With B2GP-PLYP-D3(BJ)//ωB97X-D3(BJ), we obtain for the gas-phase ion-pair formation e⁻ + CrO2(NEtMe)2 → CrO2(NEtMe)⁻ + NEtMe⁺ (rearranged) + e⁻ (remark: not checked against measurements; the double hybrid and the other functionals disagree) a thermochemical threshold at 0 K of 7.35 eV. Calculations on the gas-phase dissociative ionization e⁻ + ZrCp(NMe2)2 → ZrCp(NMe2) + NMe2⁺ (rearranged) + 2 e⁻ with PBE0-D3(BJ)//ωB97X-D3(BJ) (remark: not checked against measurements) yield a thermochemical threshold at 0 K of 9.57 eV. Calculations on the gas-phase dissociative electron attachment e⁻ + GeCl3(OMe) → GeCl3 + OCH3⁻ with CCSD(T)//ωB97X-D3(BJ) (remark: not checked against measurements) yield a thermochemical threshold at 0 K of 2.28 eV. Calculations on the gas-phase dissociative ionization e⁻ + YH(tBu)2 → YH(tBu) + tBu⁺ + 2 e⁻ with r2SCAN-D4//ωB97X-D3(BJ) (remark: not checked against measurements) yield a thermochemical threshold at 0 K of 9.02 eV. Calculations on the gas-phase dissociative ionization e⁻ + ZrF(NMe2)2 → ZrF(NMe2) + NMe2⁺ (rearranged) + 2 e⁻ with r2SCAN-D4//ωB97X-D3(BJ) (remark: not checked against measurements; a ground state's spin is unsure) yield a thermochemical threshold at 0 K of 9.85 eV. Calculations on the gas-phase dissociative ionization e⁻ + Sc(NH2)(OEt)2 → Sc(NH2)(OEt) + OEt⁺ (rearranged) + 2 e⁻ with CCSD(T)//ωB97X-D3(BJ) (remark: not checked against measurements) yield a thermochemical threshold at 0 K of 11.50 eV. With CCSD(T)//ωB97X-D3(BJ), we obtain for the gas-phase ion-pair formation e⁻ + Ge(OMe)4 → Ge(OMe)3⁻ + OCH3⁺ (rearranged) + e⁻ (remark: not checked against measurements) a thermochemical threshold at 0 K of 8.64 eV. Calculations on the gas-phase ion-pair formation e⁻ + Mg(SiMe3)Cl → MgCl⁻ + SiMe3⁺ + e⁻ with CCSD(T)//ωB97X-D3(BJ) (remark: not checked against measurements) yield a thermochemical threshold at 0 K of 7.15 eV. With B2GP-PLYP-D3(BJ)//ωB97X-D3(BJ), we obtain for the gas-phase ion-pair formation e⁻ + CoCp(CO)(OH2) → Co(CO)(OH2)⁺ + Cp⁻ + e⁻ (remark: not checked against measurements; a ground state's spin is unsure; spin-contaminated) a thermochemical threshold at 0 K of 6.67 eV. With B2GP-PLYP-D3(BJ)//ωB97X-D3(BJ), we obtain for the gas-phase ion-pair formation e⁻ + Co(CO)2(NO)(NCMe) → Co(CO)(NO)(NCMe)⁻ (rearranged) + CO⁺ + e⁻ (NCMe: acetonitrile) (remark: not checked against measurements; the double hybrid and the other functionals disagree) a thermochemical threshold at 0 K of 15.32 eV. With B2GP-PLYP-D3(BJ)//ωB97X-D3(BJ), we obtain for the gas-phase ion-pair formation e⁻ + Cu(nacnac)(CNMe) → Cu(nacnac)⁺ + CNMe⁻ (as loosely held pieces) + e⁻ (CNMe: methyl isocyanide, nacnac: N,N'-dimethyl-2,4-pentanediiminato) (remark: not checked against measurements; spin-contaminated) a thermochemical threshold at 0 K of 8.66 eV. Calculations on dissociative electron ionisation of an isolated WCl2Br3 molecule giving neutral WCl2Br2, Br⁺ and 2 outgoing electrons with CCSD(T)//ωB97X-D3(BJ) (remark: not checked against measurements; some of this molecule's thresholds have a large triples correction) yield a thermochemical threshold at 0 K of 13.72 eV. With CCSD(T)//ωB97X-D3(BJ), we obtain for the gas-phase dissociative ionization e⁻ + Mo(CO)3(NH3) → Mo(CO)2(NH3)⁺ + CO + 2 e⁻ (remark: not checked against measurements; a large triples correction; a ground state's spin is unsure) a thermochemical threshold at 0 K of 8.96 eV. Calculations on the gas-phase ion-pair formation e⁻ + YCl2(NMe2) → YCl(NMe2)⁺ + Cl⁻ + e⁻ with PBE0-D3(BJ)//ωB97X-D3(BJ) (remark: not checked against measurements) yield a thermochemical threshold at 0 K of 7.54 eV. Calculations on e⁻ + PH2(hmds) → PH2 + hmds⁻ (gas-phase DEA) (hmds: bis(trimethylsilyl)amido) with ωB97M-V//ωB97X-D3(BJ) (remark: not checked against measurements) yield a thermochemical threshold at 0 K of 0.83 eV. With B2GP-PLYP-D3(BJ)//ωB97X-D3(BJ), we obtain for the gas-phase dissociative ionization e⁻ + CoCp(C2Me2) → CoCp⁺ + MeC≡CMe + 2 e⁻ (C2Me2: 2-butyne) (remark: not checked against measurements; a ground state's spin is unsure; spin-contaminated) a thermochemical threshold at 0 K of 8.66 eV. Calculations on the gas-phase dissociative electron attachment e⁻ + Co(vtms)(CO)(NO) → Co(vtms)(NO)⁻ + CO (vtms: vinyltrimethylsilane) with r2SCAN-D4//ωB97X-D3(BJ) (remark: not checked against measurements) yield a thermochemical threshold at 0 K of 1.14 eV. Calculations on the gas-phase dissociative ionization e⁻ + HNMe2 → NMe2⁺ (rearranged) + H + 2 e⁻ (parent molecule: dimethylamine) with CCSD(T)//ωB97X-D3(BJ) yield a thermochemical threshold at 0 K of 9.69 eV. Calculations on the gas-phase ion-pair formation e⁻ + Hf(allyl)(NMe2)3 → Hf(allyl)(NMe2)2⁺ + NMe2⁻ + e⁻ with r2SCAN-D4//ωB97X-D3(BJ) (remark: not checked against measurements) yield a thermochemical threshold at 0 K of 8.34 eV. Calculations on the gas-phase dissociative ionization e⁻ + Al(EtCp)Me → AlMe⁺ + EtCp + 2 e⁻ with CCSD(T)//ωB97X-D3(BJ) (remark: not checked against measurements) yield a thermochemical threshold at 0 K of 9.78 eV. Calculations on the gas-phase dissociative electron attachment e⁻ + PdH(hfac) → Pd(hfac) + H⁻ (hfac: hexafluoroacetylacetonato) with r2SCAN-D4//ωB97X-D3(BJ) (remark: not checked against measurements) yield a thermochemical threshold at 0 K of 1.60 eV. Calculations on the gas-phase dissociative electron attachment e⁻ + Ru(NH2)(hfac)(CO)2 → Ru(NH2)(CO)2 + hfac⁻ (hfac: hexafluoroacetylacetonato) with r2SCAN-D4//ωB97X-D3(BJ) (remark: not checked against measurements) yield a thermochemical threshold at 0 K of -0.32 eV. With PBE0-D3(BJ)//ωB97X-D3(BJ), we obtain for the gas-phase dissociative electron attachment e⁻ + P(NEt2)2(OH) → P(NEt2)2⁻ + OH (remark: not checked against measurements) a thermochemical threshold at 0 K of 3.48 eV. Calculations on the gas-phase dissociative ionization e⁻ + Zn(dmp)2 → Zn(dmp)⁺ + dmp + 2 e⁻ (dmp: 3-dimethylaminopropyl) with B2GP-PLYP-D3(BJ)//ωB97X-D3(BJ) (remark: not checked against measurements) yield a thermochemical threshold at 0 K of 8.91 eV.